Computed values

compound  system  method  remark  result
[ZrF₃(OH)(H₂O)₄](aq) ⇌ [ZrF₃(OH)₂(H₂O)]⁻(aq) + 2 H₂O + H⁺(aq)  -  r²SCAN-D4/SMD//B3LYP-D4 with 12 explicit outer waters  the same calculation in ωB97M-V/SMD missed its lab check; the method's mean absolute error on like measurements is 2.6 log units  ionisation constant pKa at 25 °C 2.8
isolated Ru adatom on 2 ML of pseudomorphic Ag on Mo(110)  -  r²SCAN+rVV10  this method missed its lab check on metal adatoms; the added element's arrangement is assumed  adatom binding energy relative to the free atom (negative = bound) -2.947 eV
an isolated pair of neutral B and Sr atoms  lowest electronic state found  scalar-relativistic r²SCAN  -  E_HOMO at R = 0.9 Å -4.15 eV; E_HOMO at R = 1 Å -4.07 eV; E_HOMO at R = 1.1 Å -4.01 eV; E_HOMO at R = 1.2 Å -3.92 eV; E_HOMO at R = 1.3 Å -3.74 eV; E_HOMO at R = 1.4 Å -3.46 eV
clean Cu(111)  full inhibitor layer of butylsilane (bound by SiH3(nBu) → SiC4H11* + ½ H2), 1.48 nm² cell, 6.1 molecules per nm²  RPBE//r²SCAN+rVV10  r2SCAN+rVV10 missed its lab check on layers' densities and losses; a denser layer of further products may form  average reaction energy per molecule 0.64 eV; energy change on re-adsorption of the most loosely bound inhibitor molecule 1.44 eV